{"compound": "CrGe2F6", "space_group": "P-1", "method": "rVV10", "remark": "without LO-TO splitting", "top zone-centre optical mode [1/cm]": 489}
{"compound": "AuAg2Sn", "space_group": "I-4m2", "method": "GGA-PBEsol", "remark": "without LO-TO splitting", "top zone-centre optical mode [1/cm]": 144}
{"compound": "Ga2Al3As2Sb3", "space_group": "R3m", "method": "PET-OMAD-S+D3(BJ) (machine-learned potential)", "remark": "without LO-TO splitting", "top zone-centre optical mode [1/cm]": 366}
{"compound": "TaMo6", "space_group": "R-3, rhombohedral", "method": "GGA-PBEsol", "remark": "without LO-TO splitting", "top zone-centre optical mode [1/cm]": 249}
{"compound": "LaAu3Ge", "space_group": "Cm, monoclinic", "method": "GGA-PBEsol", "remark": "without LO-TO splitting", "top zone-centre optical mode [1/cm]": 220}
{"compound": "TiNi2CuAl2", "space_group": "Amm2, orthorhombic", "method": "MACE-MPA-0 (machine-learned potential)", "remark": "without LO-TO splitting", "top zone-centre optical mode [1/cm]": 304}
{"compound": "LaYRuPd", "space_group": "F-43m, cubic", "method": "GGA-PBEsol", "remark": "without LO-TO splitting", "top zone-centre optical mode [1/cm]": 155}
{"compound": "Ta6Nb5", "space_group": "C2/m, monoclinic", "method": "PET-OMAD-S (machine-learned potential)", "remark": "without LO-TO splitting", "top zone-centre optical mode [1/cm]": 190}
{"compound": "NiIn2", "space_group": "Fddd, orthorhombic", "method": "GGA-PBEsol", "remark": "without LO-TO splitting", "top zone-centre optical mode [1/cm]": 219}
{"compound": "Ta4WMo", "space_group": "P4/mmm, tetragonal", "method": "GGA-PBEsol", "remark": "without LO-TO splitting", "top zone-centre optical mode [1/cm]": 218}
{"compound": "Zr4GeSi", "space_group": "P4/mcc, tetragonal", "method": "PET-OMat-S (machine-learned potential)", "remark": "without LO-TO splitting", "top zone-centre optical mode [1/cm]": 327}
{"compound": "CrIr2Rh", "space_group": "I-4m2", "method": "MACE-MPA-0 (machine-learned potential)", "remark": "without LO-TO splitting", "top zone-centre optical mode [1/cm]": 198}
{"compound": "Zn6Se5Te", "space_group": "P31m, trigonal", "method": "PET-OMAD-S (machine-learned potential)", "remark": "without LO-TO splitting", "top zone-centre optical mode [1/cm]": 224}
{"compound": "Zr2MoAu", "space_group": "P4/mmm", "method": "PET-OMAD-S (machine-learned potential)", "remark": "without LO-TO splitting", "top zone-centre optical mode [1/cm]": 228}
{"compound": "LaH2I", "space_group": "R-3m, rhombohedral", "method": "SevenNet-0+D3(BJ) (machine-learned potential)", "remark": "without LO-TO splitting", "top zone-centre optical mode [1/cm]": 965}
{"compound": "IrCo7", "space_group": "R-3m, rhombohedral", "method": "SevenNet-0 (machine-learned potential)", "remark": "without LO-TO splitting", "top zone-centre optical mode [1/cm]": 294}
{"compound": "Ti3TaIn2C2", "space_group": "P3m1, trigonal", "method": "GGA-PBEsol", "remark": "without LO-TO splitting", "top zone-centre optical mode [1/cm]": 667}
{"compound": "Mg2Pd3Sb", "space_group": "P-3m1, trigonal", "method": "PET-MAD-S 1.6 (machine-learned potential)", "remark": "without LO-TO splitting", "top zone-centre optical mode [1/cm]": 251}
{"compound": "InGa4N2As3", "space_group": "R3m, rhombohedral", "method": "SevenNet-0 (machine-learned potential)", "remark": "without LO-TO splitting", "top zone-centre optical mode [1/cm]": 530}
{"compound": "Nb3CN2", "space_group": "P2_1, monoclinic", "method": "MACE-MPA-0 (machine-learned potential)", "remark": "without LO-TO splitting", "top zone-centre optical mode [1/cm]": 599}
{"compound": "Co5Cu2", "space_group": "R-3m", "method": "SevenNet-l3i5 (machine-learned potential)", "remark": "without LO-TO splitting", "top zone-centre optical mode [1/cm]": 334}
{"compound": "Hf3Co2Cu", "space_group": "P4/mmm, tetragonal", "method": "GGA-PBEsol", "remark": "without LO-TO splitting", "top zone-centre optical mode [1/cm]": 191}
{"compound": "SrScCuSeTe2", "space_group": "Cmcm", "method": "PET-OMat-S (machine-learned potential)", "remark": "without LO-TO splitting", "top zone-centre optical mode [1/cm]": 220}
{"compound": "CsLiSeO4", "space_group": "F-43m, cubic", "method": "GGA-PBEsol", "remark": "without LO-TO splitting", "top zone-centre optical mode [1/cm]": 886}